Computed values

ThRu2GeSi (space group I4mm) | r²SCAN | bare conduction-electron plasma energy Ep 4.39 eV | lowest principal unscreened plasma frequency 3.45 eV | lowest plasmon energy 16.53 eV | fraction of incident sunlight absorbed by an opaque specimen 51 % | visible transmittance T_vis at a film thickness of 10 nm 27 % | energy width ΔE of the hyperbolic window 0.00 eV